Simulation summary

According to PBE+rVV10L, Ta [Pm-3n] has a near-Fermi-level density of states (DOS, window half-width ≈ 0.2 eV) of 0.963 states/eV per atom.
At the HSE06@PBE level, MgSiO3 [C2/m] shows a calculated lowest direct band-gap energy E_dir of 6.586 eV. In experiments on MgSiO3 (enstatite, Pbca), the band gap is 8.8 eV (300 K, normal-incidence specular reflectance).
According to DFT (r2SCAN), a neutral Co-on-Hg antisite in Y3Hf3CoHg2 [Amm2] (27-atom cell) has a near-Fermi-level density of states (DOS, window half-width ≈ 0.4 eV) of 1.048 states/eV per atom.
According to PET-MAD-S 1.6 (machine-learned potential), a neutral S-on-Mo antisite (site 1 of 2) in NbWMo2S8 [Pmm2] (24-atom cell, from the pure elements) (remark: doubtful: it includes the strain energy of another functional's geometry) has an E_f of 6.03 eV.